Calculated properties

grain-boundary diffusion of Ti along the (20-21)[1-210] symmetric tilt boundary of hcp Ru; PBEsol (remark: the same calculation in r2SCAN missed its lab check); segregation energy, E_seg, with respect to the most stable bulk site in Ru (negative for attraction): -0.50 eV